First-principles data

Calculations on an O atom (of a hydroxyl; neighbours In at 2.13 Å (which has 5 O), In at 2.25 Å (6 O), In at 2.53 Å (6 O); H at 0.978 Å; 0.98 Å from the defect) at interstitial H (charge +1; as a hydroxyl; nearest metals In at 2.4 Å, In at 2.6 Å, In at 2.7 Å, Zn at 2.7 Å and In at 3.1 Å) in amorphous 4:1:1 indium-gallium-zinc oxide (1 eV broadening applied, energy calibrant: measured ZnO peak) with r2SCAN with half a core hole (remark: such values missed their lab check; a learned potential made the glass) yield an onset energy of the oxygen K-edge NEXAFS spectrum at the 0.25 Mb level of 532.99 eV, an O K-edge XAS centroid (528–548 eV) of 539.76 eV, an energy of the 1st of 3 peaks in the oxygen K-edge X-ray absorption spectrum of 535.5 eV, an energy position of oxygen K-edge XANES peak 2 of 3 of 538.9 eV and an energy position of peak 3 of 3 in the O K-edge absorption spectrum of 545.4 eV.

Calculations on an O atom (neighbours Ga at 1.92 Å (which has 4 O), In at 2.12 Å (5 O), In at 2.15 Å (5 O); 2.53 Å from the defect) at an O vacancy (charge 0; the missing O was bonded to 3 Ga; nearest metals Ga at 1.5 Å, Ga at 1.7 Å, Ga at 2.5 Å, In at 3.0 Å and Ga at 3.3 Å) in non-crystalline In-Ga oxide of metal composition In:Ga = 1:1 (1 eV broadening applied, energy calibrant: measured ZnO peak) with r2SCAN with a full core hole (remark: such values missed their lab check; a learned potential made the glass) yield an onset energy of the oxygen K-edge NEXAFS spectrum at the 0.25 Mb level of 530.97 eV, an O K-edge XAS centroid (528–548 eV) of 538.41 eV, an energy of the 1st of 4 peaks in the oxygen K-edge X-ray absorption spectrum of 533.2 eV, an energy position of oxygen K-edge XANES peak 2 of 4 of 535.9 eV, an energy position of peak 3 of 4 in the O K-edge absorption spectrum of 538.2 eV and a position of the 4th of 4 absorption peaks at the O K edge of 542.9 eV.

With LAK with a full core hole on r2SCAN geometries, we obtain for an O atom (neighbours Ga at 2.03 Å (which has 5 O), In at 2.04 Å (4 O), In at 2.22 Å (6 O); 2.34 Å from the defect) at an O vacancy (charge +2; the missing O was bonded to 2 In and 1 Ga; nearest metals In at 2.3 Å, In at 2.5 Å, Ga at 3.0 Å, In at 3.2 Å and Ga at 3.4 Å) in amorphous-phase InGaZnO$_{4}$ (1 eV broadening applied, energy calibrant: measured ZnO peak) (remark: such values missed their lab check; a learned potential made the glass) an onset energy of the oxygen K-edge NEXAFS spectrum at the 0.25 Mb level of 531.13 eV, an O K-edge XAS centroid (528–548 eV) of 538.21 eV, an energy of the 1st of 5 peaks in the oxygen K-edge X-ray absorption spectrum of 532.3 eV, an energy position of oxygen K-edge XANES peak 2 of 5 of 534.0 eV, an energy position of peak 3 of 5 in the O K-edge absorption spectrum of 537.5 eV and a position of the 4th of 5 absorption peaks at the O K edge of 539.2 eV.

Calculations on an O atom (neighbours Ga at 1.82 Å (which has 4 O), Zn at 1.87 Å (4 O), Ga at 1.88 Å (3 O); 3.06 Å from the defect) at an O vacancy (charge 0; the missing O was bonded to 3 Ga; nearest metals Ga at 1.4 Å, Ga at 1.7 Å, Ga at 1.9 Å, Zn at 3.5 Å and Zn at 3.5 Å) in amorphous 1:3:2 indium-gallium-zinc oxide (1 eV broadening applied, energy calibrant: measured ZnO peak) with r2SCAN with half a core hole (remark: such values missed their lab check; a learned potential made the glass) yield an onset energy of the oxygen K-edge NEXAFS spectrum at the 0.25 Mb level of 532.67 eV, an O K-edge XAS centroid (528–548 eV) of 539.28 eV, an energy of the 1st of 4 peaks in the oxygen K-edge X-ray absorption spectrum of 535.4 eV, an energy position of oxygen K-edge XANES peak 2 of 4 of 537.1 eV, an energy position of peak 3 of 4 in the O K-edge absorption spectrum of 538.3 eV and a position of the 4th of 4 absorption peaks at the O K edge of 541.5 eV.

With r2SCAN with half a core hole, we obtain for an O atom (neighbours Ga at 1.93 Å (which has 5 O), Zn at 2.02 Å (5 O), In at 2.24 Å (6 O), In at 2.26 Å (6 O)) in amorphous In-Ga-Zn oxide (In:Ga:Zn = 4:2:3) (defect-free, quenched sample 2, 1 eV broadening, energy scale calibrated to ZnO's measured peak) (remark: such values missed their lab check; a learned potential made the glass) an onset energy of the oxygen K-edge NEXAFS spectrum at the 0.25 Mb level of 531.66 eV, an O K-edge XAS centroid (528–548 eV) of 538.84 eV, an energy of the 1st of 2 peaks in the oxygen K-edge X-ray absorption spectrum of 533.9 eV and an energy position of oxygen K-edge XANES peak 2 of 2 of 540.4 eV.

Calculations on an O atom (neighbours Ga at 1.84 Å (which has 4 O), Ga at 1.96 Å (5 O), Ga at 2.04 Å (4 O); 2.48 Å from the defect) at an O vacancy (charge 0; the missing O was bonded to 3 Ga; nearest metals Ga at 1.4 Å, Ga at 1.6 Å, Ga at 2.1 Å, Ga at 3.0 Å and Ga at 3.4 Å) in amorphous-phase Ga$_{2}$O$_{3}$ (1 eV broadening applied, energy calibrant: measured ZnO peak) with LAK with a full core hole on r2SCAN geometries (remark: such values missed their lab check; a learned potential made the glass) yield an onset energy of the oxygen K-edge NEXAFS spectrum at the 0.25 Mb level of 531.85 eV, an O K-edge XAS centroid (528–548 eV) of 538.36 eV, an energy of the 1st of 3 peaks in the oxygen K-edge X-ray absorption spectrum of 533.6 eV, an energy position of oxygen K-edge XANES peak 2 of 3 of 538.5 eV and an energy position of peak 3 of 3 in the O K-edge absorption spectrum of 542.9 eV.

Calculations on an O atom (neighbours In at 2.11 Å (which has 6 O), In at 2.11 Å (6 O), In at 2.16 Å (6 O), In at 2.35 Å (6 O)) in amorphous In2O3 (defect-free, quenched sample 4, 1 eV broadening, energy scale calibrated to ZnO's measured peak) with LAK with a full core hole on r2SCAN geometries (remark: such values missed their lab check; a learned potential made the glass) yield an onset energy of the oxygen K-edge NEXAFS spectrum at the 0.25 Mb level of 531.88 eV, an O K-edge XAS centroid (528–548 eV) of 537.92 eV, an energy of the 1st of 2 peaks in the oxygen K-edge X-ray absorption spectrum of 533.6 eV and an energy position of oxygen K-edge XANES peak 2 of 2 of 538.4 eV.

Calculations on an O atom (neighbours Ga at 2.01 Å (which has 5 O), In at 2.07 Å (5 O), In at 2.08 Å (6 O), Zn at 2.18 Å (5 O)) in amorphous 2:1:1 indium-gallium-zinc oxide (defect-free, quenched sample 2, rearranged to a lower-energy structure, broadened by 1 eV, energy axis aligned to the experimental ZnO peak) with LAK with a full core hole on r2SCAN geometries (remark: such values missed their lab check; a learned potential made the glass) yield an onset energy of the oxygen K-edge NEXAFS spectrum at the 0.25 Mb level of 532.22 eV, an O K-edge XAS centroid (528–548 eV) of 538.60 eV, an energy of the 1st of 3 peaks in the oxygen K-edge X-ray absorption spectrum of 534.5 eV, an energy position of oxygen K-edge XANES peak 2 of 3 of 538.7 eV and an energy position of peak 3 of 3 in the O K-edge absorption spectrum of 541.8 eV.

Calculations on an O atom (neighbours Ga at 1.86 Å (which has 5 O), Ga at 1.91 Å (5 O), In at 2.15 Å (5 O)) in amorphous In-Ga-Zn oxide (In:Ga:Zn = 2:1:2) (defect-free, quenched sample 1, 1 eV broadening, energy scale calibrated to ZnO's measured peak) with r2SCAN with half a core hole (remark: such values missed their lab check; a learned potential made the glass) yield an onset energy of the oxygen K-edge NEXAFS spectrum at the 0.25 Mb level of 532.04 eV, an O K-edge XAS centroid (528–548 eV) of 539.24 eV, an energy of the 1st of 3 peaks in the oxygen K-edge X-ray absorption spectrum of 534.8 eV, an energy position of oxygen K-edge XANES peak 2 of 3 of 538.1 eV and an energy position of peak 3 of 3 in the O K-edge absorption spectrum of 541.9 eV.

With r2SCAN with half a core hole, we obtain for an O atom (neighbours Zn at 1.98 Å (which has 4 O), In at 2.11 Å (5 O), Zn at 2.12 Å (5 O), In at 2.27 Å (6 O)) in amorphous In-Ga-Zn oxide (In:Ga:Zn = 2:2:1) (defect-free, quenched sample 4, 1 eV broadening, energy scale calibrated to ZnO's measured peak) (remark: such values missed their lab check; a learned potential made the glass) an onset energy of the oxygen K-edge NEXAFS spectrum at the 0.25 Mb level of 531.33 eV, an O K-edge XAS centroid (528–548 eV) of 538.80 eV, an energy of the 1st of 4 peaks in the oxygen K-edge X-ray absorption spectrum of 534.0 eV, an energy position of oxygen K-edge XANES peak 2 of 4 of 538.0 eV, an energy position of peak 3 of 4 in the O K-edge absorption spectrum of 543.0 eV and a position of the 4th of 4 absorption peaks at the O K edge of 547.0 eV.

With r2SCAN with half a core hole, we obtain for an O atom (neighbours Ga at 1.93 Å (which has 4 O), Zn at 1.96 Å (3 O), Zn at 1.97 Å (4 O), In at 2.25 Å (6 O); 2.26 Å from the defect) at an O vacancy (charge 0; the missing O was bonded to 2 In, 1 Ga and 1 Zn; nearest metals Zn at 1.8 Å, In at 1.8 Å, Ga at 2.3 Å, In at 2.6 Å and Zn at 3.3 Å) in amorphous 1:3:6 indium-gallium-zinc oxide (1 eV broadening applied, energy calibrant: measured ZnO peak) (remark: such values missed their lab check; a learned potential made the glass; it may ionize in a larger cell) an onset energy of the oxygen K-edge NEXAFS spectrum at the 0.25 Mb level of 531.87 eV, an O K-edge XAS centroid (528–548 eV) of 538.90 eV, an energy of the 1st of 4 peaks in the oxygen K-edge X-ray absorption spectrum of 535.9 eV, an energy position of oxygen K-edge XANES peak 2 of 4 of 538.0 eV, an energy position of peak 3 of 4 in the O K-edge absorption spectrum of 541.4 eV and a position of the 4th of 4 absorption peaks at the O K edge of 545.8 eV.

Calculations on an O atom (neighbours Ga at 1.88 Å (which has 4 O), In at 2.14 Å (6 O), In at 2.22 Å (5 O), In at 2.24 Å (6 O)) in amorphous 10:1:1 indium-gallium-zinc oxide (defect-free, melt-quenched sample 1, broadened by 1 eV, energy scale aligned to the experimental peak of ZnO) with r2SCAN with half a core hole (remark: such values missed their lab check; a learned potential made the glass) yield an onset energy of the oxygen K-edge NEXAFS spectrum at the 0.25 Mb level of 532.22 eV, an O K-edge XAS centroid (528–548 eV) of 538.82 eV, an energy of the 1st of 2 peaks in the oxygen K-edge X-ray absorption spectrum of 534.3 eV and an energy position of oxygen K-edge XANES peak 2 of 2 of 538.2 eV.

Calculations on a hydroxyl's O at interstitial H (charge +1) in amorphous In-Ga-Zn oxide (In:Ga:Zn = 1:2:1) with r2SCAN with half a core hole (remark: such values missed their lab check; a learned potential made the glass; some sites include a lasting rearrangement of the glass) yield a site-averaged O K-edge XANES onset energy (15 sites, 0.25 Mb cross-section criterion, 1 eV broadening, energy scale aligned with the measured ZnO peak) of 533.89 eV, a photon energy at which the O K-edge absorption cross-section rises to 0.25 Mb (lowest of 15 sites, 1 eV broadening, calibrated on the experimental ZnO peak) of 533.15 eV, a highest O K-edge XAS onset energy among 15 sites (at a cross section of 0.25 Mb, broadened by 1 eV, aligned to the experimental ZnO peak) of 534.75 eV, a spread (1 s.d.) of the X-ray absorption onset at the oxygen K edge among 15 sites of 0.55 eV, a centroid of the O K-edge X-ray absorption spectrum between 528 and 548 eV, broadened by 1 eV, aligned to the experimental peak of ZnO and averaged over 15 sites of 540.23 eV and a center of gravity of the O K-edge absorption spectrum between 528 and 548 eV (broadened by 1 eV, calibrated against the measured peak of ZnO, lowest of 15 sites) of 539.66 eV.

With r2SCAN with a full core hole, we obtain for an O atom (neighbours Zn at 1.92 Å (which has 4 O), In at 2.18 Å (6 O), In at 2.23 Å (5 O), In at 2.38 Å (3 O); 3.76 Å from the defect) at an O vacancy (charge 0; the missing O was bonded to 2 In and 1 Zn; nearest metals In at 1.7 Å, Zn at 2.0 Å, In at 2.2 Å, In at 3.1 Å and Zn at 3.8 Å) in non-crystalline In-Zn oxide of metal composition In:Zn = 1:1 (1 eV broadening applied, energy calibrant: measured ZnO peak) (remark: such values missed their lab check; a learned potential made the glass) an onset energy of the oxygen K-edge NEXAFS spectrum at the 0.25 Mb level of 531.59 eV, an O K-edge XAS centroid (528–548 eV) of 538.14 eV, an energy of the 1st of 4 peaks in the oxygen K-edge X-ray absorption spectrum of 533.0 eV, an energy position of oxygen K-edge XANES peak 2 of 4 of 535.2 eV, an energy position of peak 3 of 4 in the O K-edge absorption spectrum of 537.5 eV and a position of the 4th of 4 absorption peaks at the O K edge of 541.0 eV.

Calculations on an O atom (neighbours Ga at 1.85 Å (which has 4 O), In at 2.08 Å (5 O), In at 2.19 Å (4 O); 3.57 Å from the defect) at an O vacancy (charge 0; the missing O was bonded to 1 In, 1 Ga and 2 Zn; nearest metals Zn at 1.6 Å, In at 1.9 Å, Zn at 2.3 Å, Ga at 2.5 Å and Zn at 3.2 Å) in amorphous 1:1:2 indium-gallium-zinc oxide (1 eV broadening applied, energy calibrant: measured ZnO peak) with r2SCAN with a full core hole (remark: such values missed their lab check; a learned potential made the glass; it may ionize in a larger cell; includes a lasting rearrangement of the glass) yield an onset energy of the oxygen K-edge NEXAFS spectrum at the 0.25 Mb level of 531.68 eV, an O K-edge XAS centroid (528–548 eV) of 538.21 eV, an energy of the 1st of 3 peaks in the oxygen K-edge X-ray absorption spectrum of 533.9 eV, an energy position of oxygen K-edge XANES peak 2 of 3 of 537.2 eV and an energy position of peak 3 of 3 in the O K-edge absorption spectrum of 543.5 eV.

Calculations on an O atom (neighbours In at 2.12 Å (which has 6 O), In at 2.15 Å (5 O), In at 2.27 Å (6 O), In at 2.29 Å (6 O)) in amorphous 5:1:3 indium-gallium-zinc oxide (defect-free, melt-quenched sample 4, broadened by 1 eV, energy scale aligned to the experimental peak of ZnO) with LAK with a full core hole on r2SCAN geometries (remark: such values missed their lab check; a learned potential made the glass) yield an onset energy of the oxygen K-edge NEXAFS spectrum at the 0.25 Mb level of 531.15 eV, an O K-edge XAS centroid (528–548 eV) of 538.50 eV, an energy of the 1st of 3 peaks in the oxygen K-edge X-ray absorption spectrum of 533.3 eV, an energy position of oxygen K-edge XANES peak 2 of 3 of 538.3 eV and an energy position of peak 3 of 3 in the O K-edge absorption spectrum of 540.2 eV.